First-principles data

Task: estimate the r2SCAN result for LaIr2SnP (P4/nmm).
Answer: bulk modulus 151 GPa

Task: estimate the r2SCAN result for CuAsSe (Pbcn).
Answer: bulk modulus 68 GPa

Task: estimate the r2SCAN result for Cu₅Zn₄Ga (P4/mmm).
Answer: bulk modulus 132 GPa

Q: What does r2SCAN give for Ho₃CrB₇ (Cmcm)?
A: The bulk modulus is 172 GPa.

Task: estimate the r2SCAN result for RbAu₄In₆ (P6̄m2).
Answer: bulk modulus 64 GPa

Task: estimate the r2SCAN result for HfPdAu₂ (Pmmn).
Answer: bulk modulus 175 GPa

Task: estimate the r2SCAN result for SrLa₄ (I4/mmm).
Answer: bulk modulus 20 GPa

Q: What does r2SCAN give for Ca₃Pd₃Zn (Cmcm)?
A: The bulk modulus is 62 GPa.

Task: estimate the r2SCAN result for Fe₄Ni₃Pt₄ (Immm).
Answer: bulk modulus 212 GPa

Q: What does r2SCAN give for Sc5Ti3N8 (R-3m)?
A: The bulk modulus is 243 GPa.

Task: estimate the r2SCAN+rVV10 result for K₂Te₃ (Pnma).
Answer: bulk modulus 18 GPa

Task: estimate the r2SCAN result for NaTi₅Se₈ (C2/m).
Answer: bulk modulus 51 GPa

Q: What does r2SCAN give for UCo₂Si₂ (I4/mmm)?
A: The bulk modulus is 154 GPa.

Task: estimate the r2SCAN result for Zr₃PtCu₂Al₃ (P6̄2m).
Answer: bulk modulus 142 GPa

Q: What does r2SCAN+U give for MgCo₄(P₂O₇)₄ (P1)?
A: The bulk modulus is 58 GPa.

Q: What does r2SCAN give for C15 MgZn2 (Fd-3m)?
A: The bulk modulus is 74 GPa.
In experiments on MgZn2 (C14, P63/mmc), the bulk modulus is 59.4 GPa.

Q: What does r2SCAN give for MgPd3Au2 (P-62m)?
A: The bulk modulus is 147 GPa.

Q: What does r2SCAN give for LaFe₉Si₄ (I4/mcm)?
A: The bulk modulus is 115 GPa.

Task: estimate the r2SCAN+rVV10 result for Cs₂Mg(SCN)₄·2H₂O (C2/c).
Answer: bulk modulus 20 GPa

Task: estimate the r2SCAN+rVV10 result for Ba₃O₂ (I4₁md).
Answer: bulk modulus 20 GPa

Q: What does r2SCAN give for HfCoBC (P4/nmm)?
A: The bulk modulus is 252 GPa.

Task: estimate the r2SCAN result for Sc3TaPt12 (P4/mmm).
Answer: bulk modulus 232 GPa

Task: estimate the r2SCAN+rVV10 result for C2H6O (Pc).
Answer: bulk modulus 11 GPa

Q: What does r2SCAN give for V5GaB2 (I4/mcm)?
A: The bulk modulus is 216 GPa.

Q: What does r2SCAN give for CaY₃Al₂ (Pmma)?
A: The bulk modulus is 51 GPa.

Task: estimate the r2SCAN result for BaCuAu (P6̄m2).
Answer: bulk modulus 50 GPa

Q: What does r2SCAN give for V₂Co₂Pt (P4/mbm)?
A: The bulk modulus is 236 GPa.

Task: estimate the r2SCAN result for MgNb₄S₈ (P6₃/mmc).
Answer: bulk modulus 66 GPa

Task: estimate the r2SCAN+rVV10 result for CsSnS₃ (P1̄).
Answer: bulk modulus 19 GPa

Q: What does r2SCAN give for Mg₃ZnSn₂ (Ibam)?
A: The bulk modulus is 48 GPa.

Task: estimate the r2SCAN result for Zn₂SnS₄ (I4̄2m).
Answer: bulk modulus 42 GPa

Q: What does r2SCAN give for Cu₃(P₂O₇)₂ (P2₁/c)?
A: The bulk modulus is 38 GPa.